Simulation summary

formula & case & method & remark & ΔBE(Zn 2p3/2) vs. the substrate peak [eV] \\
\hline
clean amorphous InGaZnO$_4$ surface & surface Zn atom (bonded to 3 O; 1.7 Å below the adsorbate-free surface's top heavy atom) beside intact adsorbed SiMe3(NHSiMe3), coverage 0.86 per nm² & HSE06 ΔSCF on r2SCAN+rVV10 geometries & its lab check passed, but had no case like this; one small patch, and a learned potential made the glass; a bond of the surface opens & 0.89 \\